Calculated properties

With HSE06 on r2SCAN geometries, we obtain for an In atom (with a share of the trapped electrons; neighbours O at 2.12, 2.14, 2.17, 2.23 and 2.24 Å; nearest metal In at 2.95 Å; 2.17 Å from the defect) at an O vacancy with one H 2.6 Å away (charge -1; as H on metal; the missing O was bonded to 3 In; the metals nearest to the vacant site are In at 1.6 Å, In at 2.2 Å, In at 2.5 Å, In at 2.8 Å and Ga at 3.0 Å) in amorphous In-Ga mixed oxide with a molar In-to-Ga ratio of 3:1 (remark: such values missed their lab check, which had only other elements; a learned potential made the glass; it may ionize in a larger cell; metals trap two of the electrons, and in HSE06 such forms are almost never as stable as charge +1) a ¹¹⁵In quadrupolar coupling constant C_Q of -87 MHz and an electric field gradient asymmetry parameter of 0.50.
Calculations on an In atom (bonded to 6 O; 3.85 Å from the defect) at an O vacancy (charge +2; the missing O was bonded to 3 Ga; nearest metals Ga at 2.1 Å, Ga at 2.3 Å, Ga at 2.7 Å, Ga at 2.7 Å and Ga at 3.8 Å) in amorphous In-Ga mixed oxide with a molar In-to-Ga ratio of 1:5 with LAK on r2SCAN geometries (remark: such values missed their lab check, which had only other elements; a learned potential made the glass) yield a ¹¹⁵In quadrupolar coupling constant C_Q of -227 MHz.
With HSE06 on r2SCAN geometries, we obtain for an In atom (bonded to 5 O and 1 H; to 5 O without the defect; 1.94 Å from the defect) at an O vacancy holding one H (charge +1; as H on metal; the missing O was bonded to 2 In and 2 Zn; nearest metals Zn at 1.9 Å, In at 2.0 Å, Zn at 2.3 Å, In at 2.4 Å and Zn at 3.3 Å) in amorphous In-Zn mixed oxide with a molar In-to-Zn ratio of 1:2 (remark: such values missed their lab check, which had only other elements; a learned potential made the glass) a ¹¹⁵In quadrupolar coupling constant C_Q of 249 MHz.
Calculations on an In atom (bonded to 6 O; 2.92 Å from the defect) at interstitial H (charge -1; as H on metal; nearest metals Ga at 1.7 Å, In at 2.1 Å, In at 2.1 Å, In at 2.9 Å and Ga at 3.2 Å) in amorphous indium gallium zinc oxide with an atomic ratio of In:Ga:Zn = 3:2:1 with LAK on r2SCAN geometries (remark: such values missed their lab check, which had only other elements; a learned potential made the glass; usually not the lowest form at this charge) yield a ¹¹⁵In quadrupolar coupling constant C_Q of 142 MHz.
With HSE06 on r2SCAN geometries, we obtain for an In atom (bonded to 6 O; 3.77 Å from the defect) at an O vacancy holding two H (charge +2; as one H on metal and a hydroxyl; the missing O was bonded to 1 In and 2 Ga; nearest metals Ga at 2.0 Å, Ga at 2.1 Å, In at 2.4 Å, In at 3.0 Å and Ga at 3.7 Å) in amorphous In-Ga oxide (In:Ga = 2:1) (remark: such values missed their lab check, which had only other elements; a learned potential made the glass) a ¹¹⁵In quadrupolar coupling constant C_Q of 202 MHz.
Calculations on an In atom (bonded to 6 O; 3.79 Å from the defect) at an O vacancy (charge 0; the missing O was bonded to 3 In; nearest metals In at 1.5 Å, In at 2.3 Å, In at 2.8 Å, In at 3.8 Å and In at 3.9 Å) in amorphous In-Ga-Zn oxide (In:Ga:Zn = 4:1:1) with DFT (r2SCAN) (remark: such values missed their lab check, which had only other elements; a learned potential made the glass; includes a lasting rearrangement of the glass; the sign means little, as η is near 1) yield a ¹¹⁵In quadrupolar coupling constant C_Q of 191 MHz and an electric field gradient asymmetry parameter of 0.93.
With LAK on r2SCAN geometries, we obtain for an In atom (bonded to 6 O; 3.95 Å from the defect) at an O vacancy (charge 0; the missing O was bonded to 1 In and 2 Ga; nearest metals Ga at 1.3 Å, In at 1.9 Å, Ga at 2.0 Å, Zn at 3.3 Å and Ga at 3.4 Å) in amorphous indium gallium zinc oxide with an atomic ratio of In:Ga:Zn = 1:4:1 (remark: such values missed their lab check, which had only other elements; a learned potential made the glass) a ¹¹⁵In quadrupolar coupling constant C_Q of -165 MHz.
With HSE06 on r2SCAN geometries, we obtain for an In atom (bonded to 5 O at 2.08 to 2.22 Å) in amorphous indium gallium zinc oxide with an atomic ratio of In:Ga:Zn = 1:3:2 (defect-free, melt-quenched sample 6) (remark: such values missed their lab check, which had only other elements; a learned potential made the glass) a ¹¹⁵In quadrupolar coupling constant C_Q of -202 MHz.
With HSE06 on r2SCAN geometries, we obtain for an In atom (bonded to 5 O; 3.92 Å from the defect) at an O vacancy (charge +2; the missing O was bonded to 3 In; nearest metals In at 2.0 Å, In at 2.0 Å, In at 2.2 Å, In at 3.4 Å and In at 3.4 Å) in amorphous In-Zn oxide (In:Zn = 2:1) (remark: such values missed their lab check, which had only other elements; a learned potential made the glass) a ¹¹⁵In quadrupolar coupling constant C_Q of 219 MHz.
With DFT (r2SCAN), we obtain for an In atom (bonded to 6 O; 3.48 Å from the defect) at interstitial H (charge +1; as a hydroxyl; nearest metals Ga at 2.4 Å, Ga at 2.5 Å, Ga at 3.2 Å, Ga at 3.2 Å and In at 3.5 Å) in amorphous indium gallium zinc oxide with an atomic ratio of In:Ga:Zn = 2:3:1 (remark: such values missed their lab check, which had only other elements; a learned potential made the glass; includes a lasting rearrangement of the glass; the sign means little, as η is near 1) a ¹¹⁵In quadrupolar coupling constant C_Q of 159 MHz and an electric field gradient asymmetry parameter of 0.91.
Calculations on an In atom (bonded to 5 O and 1 H; to 6 O without the defect; 2.17 Å from the defect) at an O vacancy holding two H (charge 0; as two H on metals; the missing O was bonded to 3 In and 1 Ga; nearest metals Ga at 1.8 Å, In at 2.3 Å, In at 2.4 Å, In at 2.5 Å and In at 3.6 Å) in amorphous In-Ga-Zn oxide (In:Ga:Zn = 10:1:1) with HSE06 on r2SCAN geometries (remark: such values missed their lab check, which had only other elements; a learned potential made the glass; includes a lasting rearrangement of the glass) yield a ¹¹⁵In quadrupolar coupling constant C_Q of -194 MHz.
Calculations on an In atom (bonded to 5 O; 2.68 Å from the defect) at two interstitial H from a split H2 (charge 0; as one H on metal and a hydroxyl; the metals nearest to either H are Zn at 1.7 Å, Zn at 1.8 Å, In at 2.7 Å, Zn at 2.7 Å and Zn at 2.7 Å) in amorphous In-Ga-Zn oxide (In:Ga:Zn = 5:1:6) with DFT (r2SCAN) (remark: such values missed their lab check, which had only other elements; a learned potential made the glass) yield a ¹¹⁵In quadrupolar coupling constant C_Q of -186 MHz and an electric field gradient asymmetry parameter of 0.68.
Calculations on an In atom (bonded to 5 O; 3.88 Å from the defect) at an O vacancy holding one H (charge +1; as H on metal; the missing O was bonded to 2 In and 2 Zn; nearest metals Zn at 1.9 Å, In at 2.1 Å, Zn at 2.6 Å, In at 3.0 Å and In at 3.6 Å) in amorphous In-Zn mixed oxide with a molar In-to-Zn ratio of 1:1 with HSE06 on r2SCAN geometries (remark: such values missed their lab check, which had only other elements; a learned potential made the glass) yield a ¹¹⁵In quadrupolar coupling constant C_Q of -107 MHz.
With HSE06 on r2SCAN geometries, we obtain for an In atom (bonded to 6 O; 2.66 Å from the defect) at an O vacancy (charge +2; the missing O was bonded to 3 In; nearest metals In at 2.7 Å, In at 2.7 Å, Ga at 2.8 Å, In at 2.9 Å and In at 3.2 Å) in amorphous In-Ga oxide (In:Ga = 1:1) (remark: such values missed their lab check, which had only other elements; a learned potential made the glass) a ¹¹⁵In quadrupolar coupling constant C_Q of -408 MHz.
Calculations on an In atom (with a share of the trapped electrons; neighbours O at 2.12, 2.17 and 2.19 Å; nearest metal In at 3.19 Å; 2.94 Å from the defect) at interstitial H (charge -1; as a hydroxyl; nearest metals In at 2.6 Å, In at 2.7 Å, In at 2.7 Å, In at 2.9 Å and In at 3.5 Å) in amorphous-phase In2O3 with DFT (r2SCAN) (remark: such values missed their lab check, which had only other elements; a learned potential made the glass; it may ionize in a larger cell; metals trap two of the electrons, and in HSE06 such forms are almost never as stable as charge +1; includes a lasting rearrangement of the glass) yield a ¹¹⁵In quadrupolar coupling constant C_Q of 247 MHz and an electric field gradient asymmetry parameter of 0.23.
Calculations on an In atom (bonded to 5 O at 2.07 to 2.23 Å) in amorphous In-Zn mixed oxide with a molar In-to-Zn ratio of 5:1 (defect-free, melt-quenched sample 4) with DFT (r2SCAN) (remark: such values missed their lab check, which had only other elements; a learned potential made the glass) yield a ¹¹⁵In quadrupolar coupling constant C_Q of -141 MHz and an electric field gradient asymmetry parameter of 0.31.
With DFT (r2SCAN), we obtain for an In atom (bonded to 6 O; to 7 O without the defect; 3.44 Å from the defect) at interstitial H (charge -1; as H on metal; nearest metals In at 1.8 Å, In at 2.2 Å, Ga at 2.7 Å, Zn at 2.8 Å and Ga at 2.9 Å) in amorphous In-Ga-Zn oxide (In:Ga:Zn = 2:1:2) (remark: such values missed their lab check, which had only other elements; a learned potential made the glass; usually not the lowest form at this charge; the sign means little, as η is near 1) a ¹¹⁵In quadrupolar coupling constant C_Q of -96 MHz and an electric field gradient asymmetry parameter of 0.99.
With DFT (r2SCAN), we obtain for an In atom (bonded to 4 O; 3.64 Å from the defect) at an O vacancy (charge 0; the missing O was bonded to 2 Ga and 1 Zn; nearest metals Zn at 1.5 Å, Ga at 1.8 Å, Ga at 2.1 Å, Zn at 3.1 Å and Zn at 3.3 Å) in amorphous indium gallium zinc oxide with an atomic ratio of In:Ga:Zn = 1:1:2 (remark: such values missed their lab check, which had only other elements; a learned potential made the glass; includes a lasting rearrangement of the glass; the sign means little, as η is near 1) a ¹¹⁵In quadrupolar coupling constant C_Q of 203 MHz and an electric field gradient asymmetry parameter of 0.99.
Calculations on an In atom (bonded to 6 O; 3.86 Å from the defect) at an O vacancy with one H 2.5 Å away (charge -1; as H on metal; the missing O was bonded to 2 In, 1 Ga and 1 Zn; the metals nearest to the vacant site are In at 1.8 Å, In at 1.9 Å, In at 2.7 Å, In at 3.3 Å and Ga at 3.6 Å) in amorphous indium gallium zinc oxide with an atomic ratio of In:Ga:Zn = 5:1:3 with DFT (r2SCAN) (remark: such values missed their lab check, which had only other elements; a learned potential made the glass; it may ionize in a larger cell; metals trap two of the electrons, and in HSE06 such forms are almost never as stable as charge +1) yield a ¹¹⁵In quadrupolar coupling constant C_Q of 222 MHz and an electric field gradient asymmetry parameter of 0.51.
Calculations on an In atom (bonded to 6 O at 2.12 to 2.31 Å) in amorphous In-Ga mixed oxide with a molar In-to-Ga ratio of 1:2 (defect-free, melt-quenched sample 3) with HSE06 on r2SCAN geometries (remark: such values missed their lab check, which had only other elements; a learned potential made the glass) yield a ¹¹⁵In quadrupolar coupling constant C_Q of 248 MHz.
Calculations on an In atom (bonded to 4 O and 1 H; to 5 O without the defect; 2.11 Å from the defect) at an O vacancy holding one H (charge -1; as H on metal; the missing O was bonded to 4 In; nearest metals In at 2.2 Å, In at 2.3 Å, In at 2.5 Å, In at 2.6 Å and Ga at 3.5 Å) in amorphous In-Ga-Zn oxide (In:Ga:Zn = 3:1:1) with HSE06 on r2SCAN geometries (remark: such values missed their lab check, which had only other elements; a learned potential made the glass; it may ionize in a larger cell; metals trap two of the electrons, and in HSE06 such forms are almost never as stable as charge +1) yield a ¹¹⁵In quadrupolar coupling constant C_Q of -314 MHz.
Calculations on an In atom (neighbours O at 2.19, 2.20, 2.20, 2.29 and 2.63 Å; H at 1.76 Å; nearest metal Zn at 3.03 Å; 1.76 Å from the defect) at an O vacancy holding two H (charge 0; as two H on metals; the missing O was bonded to 2 In and 2 Zn; nearest metals In at 2.0 Å, Zn at 2.0 Å, Zn at 2.2 Å, In at 2.7 Å and Ga at 3.3 Å) in amorphous InGaZnO4 quenched at 3 K/ps with DFT (r2SCAN) (remark: such values missed their lab check, which had only other elements; a learned potential made the glass) yield a ¹¹⁵In quadrupolar coupling constant C_Q of -330 MHz and an electric field gradient asymmetry parameter of 0.39.